Calculated properties

When a neutral oxygen vacancy (V_O) (site 4 of 5) in In2GeSiO7 [Cm] (33-atom cell) is calculated with DFT (PBEsol), the average displacement of first-nearest-neighbor atoms away from the defect site is -0.147 angstrom and the largest displacement magnitude among host-lattice atoms is 0.200 angstrom.
When a neutral germanium vacancy (V_Ge) (site 2 of 7) in ordered Ge0.875Si0.125 [P3m1] (32-atom cell) is calculated with DFT (PBEsol), the average displacement of first-nearest-neighbor atoms away from the defect site is -0.326 angstrom and the largest displacement magnitude among host-lattice atoms is 0.460 angstrom.
We ran DFT (PBEsol) on a neutral nickel vacancy (V_Ni) (site 2 of 4) in Ni4Pd2PtFe [Pmm2] (under -0.5% of biaxial strain in the (010) plane ({100} on the underlying tetragonal axes), 32-atom cell) and found that its average displacement of first-nearest-neighbor atoms away from the defect site is -0.009 angstrom and its largest displacement magnitude among host-lattice atoms is 0.047 angstrom.
We ran DFT (PBE) on a neutral sodium antisite on the lithium site (Na_Li) in ordered Na0.5Li0.5TaO3 [R3] (40-atom cell) and found that its average displacement of first-nearest-neighbor atoms away from the defect site is 0.071 angstrom and its largest displacement magnitude among host-lattice atoms is 0.122 angstrom.
When a neutral O vacancy (site 3 of 3) in Nb2O5 [Pbam] (28-atom cell) is calculated with r2SCAN meta-GGA, the average displacement of first-nearest-neighbor atoms away from the defect site is 0.526 angstrom and the largest displacement magnitude among host-lattice atoms is 0.529 angstrom.
When a neutral Hg vacancy (site 3 of 3) in HgZnS2 [P3m1] (36-atom cell) is calculated with DFT (PBE), the average displacement of first-nearest-neighbor atoms away from the defect site is -0.204 angstrom and the largest displacement magnitude among host-lattice atoms is 0.265 angstrom.
We ran r2SCAN meta-GGA on a neutral cadmium vacancy (V_Cd) (site 1 of 5) in ordered CdS0.6Se0.4 [Cm] (30-atom cell) and found that its average displacement of first-nearest-neighbor atoms away from the defect site is -0.066 angstrom and its largest displacement magnitude among host-lattice atoms is 0.248 angstrom.
We ran DFT (PBEsol) on a neutral C vacancy (next to 6 Zr) in HfZrC2 [R-3m] (32-atom cell) and found that its average displacement of first-nearest-neighbor atoms away from the defect site is 0.069 angstrom and its largest displacement magnitude among host-lattice atoms is 0.070 angstrom.
When a neutral antimony antisite on the zinc site (Sb_Zn) in Zn4Sr3Sb4 [C2/m] (33-atom cell) is calculated with DFT (PBEsol), the average displacement of first-nearest-neighbor atoms away from the defect site is 0.168 angstrom and the largest displacement magnitude among host-lattice atoms is 0.980 angstrom.
When a neutral oxygen vacancy (V_O) (site 3 of 4) in InScSi2O7 [C2] (33-atom cell) is calculated with DFT (PBEsol), the average displacement of first-nearest-neighbor atoms away from the defect site is -0.338 angstrom and the largest displacement magnitude among host-lattice atoms is 0.338 angstrom.
We ran DFT (PBEsol) on a neutral potassium vacancy (V_K) in Ni2KSe2 [I4/mmm] (25-atom cell) and found that its average displacement of first-nearest-neighbor atoms away from the defect site is -0.015 angstrom and its largest displacement magnitude among host-lattice atoms is 0.096 angstrom.
We ran DFT (PBE) on a neutral aluminum vacancy (V_Al) in cobalt aluminide (CoAl) [P4/mmm] (under -0.5% of biaxial strain in the (001) plane, 32-atom cell) and found that its average displacement of first-nearest-neighbor atoms away from the defect site is -0.009 angstrom and its largest displacement magnitude among host-lattice atoms is 0.042 angstrom.
We ran DFT (PBE) on a neutral zirconium vacancy (V_Zr) (site 3 of 4) in Zr4HfC2N3 [Cm] (30-atom cell) and found that its average displacement of first-nearest-neighbor atoms away from the defect site is 0.114 angstrom and its largest displacement magnitude among host-lattice atoms is 0.128 angstrom.
When a neutral magnesium antisite on the sulfur site (Mg_S) (next to 1 Mg and 3 Zn) in ordered Cd0.25Mg0.25Zn0.5S [P3m1] (32-atom cell) is calculated with DFT (PBEsol), the average displacement of first-nearest-neighbor atoms away from the defect site is -0.220 angstrom and the largest displacement magnitude among host-lattice atoms is 0.678 angstrom.
When a neutral phosphorus vacancy (V_P) in CuCaP [P6_3/mmc] (24-atom cell) is calculated with r2SCAN meta-GGA, the average displacement of first-nearest-neighbor atoms away from the defect site is 0.132 angstrom and the largest displacement magnitude among host-lattice atoms is 0.132 angstrom.
When a neutral oxygen vacancy (V_O) (next to 3 La and 1 Y) in lanthanum yttrium oxide (LaYO3) [P2_1/m] (30-atom cell) is calculated with DFT-LDA, the average displacement of first-nearest-neighbor atoms away from the defect site is 0.047 angstrom and the largest displacement magnitude among host-lattice atoms is 0.108 angstrom.
We ran DFT (PBEsol) on a neutral zirconium antisite on the hafnium site (Zr_Hf) in ordered Hf0.5Zr0.5O2 [I4_1/a] (24-atom cell) and found that its average displacement of first-nearest-neighbor atoms away from the defect site is 0.009 angstrom and its largest displacement magnitude among host-lattice atoms is 0.009 angstrom.
When a neutral gallium vacancy (V_Ga) in GaIn2N3 [C2/m] (under +2.25% of biaxial strain in the (10-10) plane ({211} on the underlying cubic axes), 24-atom cell) is calculated with DFT-LDA, the average displacement of first-nearest-neighbor atoms away from the defect site is 0.163 angstrom and the largest displacement magnitude among host-lattice atoms is 0.211 angstrom.
We ran r²SCAN+D3(BJ) on a neutral sulfur vacancy (V_S) (4-fold site) in Mo2SBr2 [Cmcm] (30-atom cell) and found that its average displacement of first-nearest-neighbor atoms away from the defect site is -0.045 angstrom and its largest displacement magnitude among host-lattice atoms is 0.165 angstrom.
We ran PBE+D3(BJ) on a neutral sulfur vacancy (V_S) (site 4 of 8) in ordered Hf0.5Ti0.5SnS4 [P3m1] (36-atom cell) and found that its average displacement of first-nearest-neighbor atoms away from the defect site is 0.003 angstrom and its largest displacement magnitude among host-lattice atoms is 0.700 angstrom.
We ran r2SCAN meta-GGA on a neutral Hf vacancy in HfMoCN [P3m1] (36-atom cell) and found that its average displacement of first-nearest-neighbor atoms away from the defect site is 0.085 angstrom and its largest displacement magnitude among host-lattice atoms is 0.098 angstrom.
We ran r2SCAN meta-GGA on a neutral silicon antisite on the titanium site (Si_Ti) in ordered TiSi0.5Ge0.5 [C2/m] (28-atom cell) (remark: doubtful: the cell's symmetry or starting geometry may have kept it from a lower structure) and found that its average displacement of first-nearest-neighbor atoms away from the defect site is 0.021 angstrom and its largest displacement magnitude among host-lattice atoms is 0.271 angstrom.
We ran r2SCAN meta-GGA on a neutral indium antisite on the gallium site (In_Ga) in GaIn2As3 [Cm] (30-atom cell) and found that its average displacement of first-nearest-neighbor atoms away from the defect site is 0.143 angstrom and its largest displacement magnitude among host-lattice atoms is 0.151 angstrom.
When a neutral tin vacancy (V_Sn) in ordered Sn0.125Ge0.625Si0.25 [P3m1] (32-atom cell) is calculated with DFT (PBEsol), the average displacement of first-nearest-neighbor atoms away from the defect site is -0.571 angstrom and the largest displacement magnitude among host-lattice atoms is 0.637 angstrom.
We ran DFT (PBE) on a neutral oxygen vacancy (V_O) (site 1 of 5) in NbTaO5 [Immm] (42-atom cell) and found that its average displacement of first-nearest-neighbor atoms away from the defect site is 0.109 angstrom and its largest displacement magnitude among host-lattice atoms is 0.259 angstrom.
We ran DFT (PBE) on a neutral oxygen vacancy (V_O) (site 4 of 5) in SnTiPb2O6 [Pmm2] (30-atom cell) and found that its average displacement of first-nearest-neighbor atoms away from the defect site is 0.006 angstrom and its largest displacement magnitude among host-lattice atoms is 0.728 angstrom.
We ran DFT (PBE) on a neutral germanium antisite on the silicon site (Ge_Si) (site 2 of 2) in ordered Ge0.25Si0.75O2 [Immm] (36-atom cell) and found that its average displacement of first-nearest-neighbor atoms away from the defect site is 0.070 angstrom and its largest displacement magnitude among host-lattice atoms is 0.090 angstrom.
We ran r2SCAN meta-GGA on a neutral manganese vacancy (V_Mn) in BiMnK [P4/nmm] (24-atom cell) and found that its average displacement of first-nearest-neighbor atoms away from the defect site is -0.063 angstrom and its largest displacement magnitude among host-lattice atoms is 0.147 angstrom.
We ran r2SCAN meta-GGA on a neutral iron vacancy (V_Fe) in marcasite iron disulfide (24-atom cell) and found that its average displacement of first-nearest-neighbor atoms away from the defect site is 0.059 angstrom and its largest displacement magnitude among host-lattice atoms is 0.086 angstrom.
We ran DFT (PBE) on a neutral F vacancy (next to 1 Na and 1 Zr) in Na3ZrF8 [Cmcm] (24-atom cell) and found that its average displacement of first-nearest-neighbor atoms away from the defect site is -0.001 angstrom and its largest displacement magnitude among host-lattice atoms is 0.784 angstrom.
We ran DFT (PBE) on a neutral H vacancy (next to 1 Fe) in SrMg2FeH8 [P-3m1] (36-atom cell) and found that its average displacement of first-nearest-neighbor atoms away from the defect site is 0.005 angstrom and its largest displacement magnitude among host-lattice atoms is 0.122 angstrom.
When a neutral arsenic vacancy (V_As) in B5N2P2As [Cm] (40-atom cell) is calculated with DFT (PBE), the average displacement of first-nearest-neighbor atoms away from the defect site is -0.070 angstrom and the largest displacement magnitude among host-lattice atoms is 0.481 angstrom.